{"compound": "H interstitial in amorphous In-W-O (In:W = 5:1)", "system": "model 4 (165 atoms/cell), Fermi level at E_C, reservoir ½H2", "method": "HSE06 hybrid DFT", "remark": "a learned potential made the glass; not checked against measurements; includes a lasting rearrangement of the glass", "formation energy at the most stable site (charge -1, as a hydroxyl beside two trapped electrons) [eV]": -0.62}
{"compound": "subsurface interstitial S under the N-terminated ε-TaN(10-11) surface", "system": "1.2 S atoms/nm², most stable site 2.15 to 4.3 Å deep", "method": "rev-vdW-DF2", "remark": "this method missed its lab check on pure metals", "absorption energy (S taken from gaseous H2S minus H2, negative if exothermic) [eV]": 5.96, "energy relative to S on the surface [eV]": 9.04}
{"compound": "amorphous form of Ga2O3", "system": "O atom (bonded to 3 Ga; 3.45 Å from the defect) (the higher in shift of 2 such) at an O vacancy with one H 2.4 Å away (charge -1; as H on metal; the missing O was bonded to 4 Ga; the metals nearest to the vacant site are Ga at 1.2 Å, Ga at 1.5 Å, Ga at 3.2 Å, Ga at 3.4 Å and Ga at 3.4 Å)", "method": "r2SCAN meta-GGA", "remark": "not checked against measurements; a learned potential made the glass; metals trap two of the electrons; without the cell's charged background, about 0.2 eV higher per unit of positive charge; with the core hole its sign may differ", "initial-state O 1s binding-energy shift (relative to its element's mean in the defect-free film) [eV]": -0.12, "initial-state O 1s binding-energy shift (relative to the same atom without the defect) [eV]": -0.39}
{"compound": "bare Ru(0001) surface", "system": "band of the C-C stretch of CH3 bonded to C (2 modes per cell) at the reacting site before the step ZnEt* → Zn* + Et* (earlier: ZnEt2 dissociates at its bond to Et), lateral cell size 1.0 nm²", "method": "r2SCAN+rVV10", "remark": "not checked against measurements", "infrared intensity (per cell, field normal to the surface) [km/mol]": 2.0}
{"compound": "wurtzite aluminium nitride", "system": "Zn-Be pair (Zn_Al–Be_Al), charge +1, spin 3/2, about Cs symmetry, nucleus: Zn with 4 N at 1.91 to 2.17 Å, part of the defect, 5.13 Å from the atom with the most spin", "method": "r2SCAN on HSE06 geometries", "remark": "a lower, rearranged state exists; a state with opposed spins is lower; the ground state is unsure; the isotropic part lacks core polarization", "isotropic ⁶⁷Zn hyperfine coupling a [MHz]": -36.6, "axial ⁶⁷Zn hyperfine coupling b (A∥ = a + 2b) [MHz]": -1.26}
{"compound": "rutile SnO2(110) hydroxylated to 4.7 terminal OH and 4.7 bridging OH per nm²", "system": "Cl atom (in Cl5Si2; bonded to Si; one of 5 alike) of the adsorbed product of the step O-H* + Si2Cl6 → O-Si(SiCl3)Cl2* + HCl (SiCl3 = trichlorosilyl), adsorbed at an areal density of 0.78/nm²", "method": "HSE06 ΔSCF on r2SCAN+rVV10 geometries", "remark": "its lab check passed, but had no case like this; the product may have lower forms", "core-level Cl 2p3/2 binding energy (from the vacuum level of the adsorbate-free surface, calibrated to one measured line) [eV]": 205.28}
{"compound": "the reaction MoO2Br2* → MoOBr2* + O* on Si-terminated Mo3Si(110) precovered with 7.4 Cl per nm²", "system": "1.35 nm² cell", "method": "RPBE//rev-vdW-DF2", "remark": "the layer rearranges into a higher form than its reference, and a lower one may exist; the saddle has no imaginary mode on a rigid slab", "activation barrier from the adsorbed reactant [eV]": 2.02}
{"compound": "N at interstitial positions of the Σ5 (310)[001] symmetric tilt grain boundary in fcc Cu", "system": "1 N/(0.20 nm² GB), tension ⊥ GB, T = 0 K, fixed lateral cell, 40-site bicrystal, min. width 3.6 Å, GB–GB distance 12 Å, ε vs. clean bicrystal length, tension > 0", "method": "RPBE", "normal stress (at 0% strain) [GPa]": -3.3, "normal stress (at 3% strain) [GPa]": 1.0, "normal stress (at 6% strain) [GPa]": 4.8, "normal stress (at 9% strain) [GPa]": 6.6, "normal stress (at 12% strain) [GPa]": 8.6, "normal stress (at 13.5% strain) [GPa]": 9.3}